r2SCAN meta-GGA run on Sc6InSn (space group P4/mmm) finished: net spin moment = 0.6 μ_B/atom
r2SCAN meta-GGA run on Na2CuPt2O6 (space group C2/m) finished: net spin moment = 0.0 μ_B/atom
r2SCAN meta-GGA run on BaCr6S8 (space group R-3) finished: net spin moment = 0.0 μ_B/atom
r²SCAN+U run on Cs2LiCr3F12 (space group R-3m) finished: net spin moment = 0.5 μ_B/atom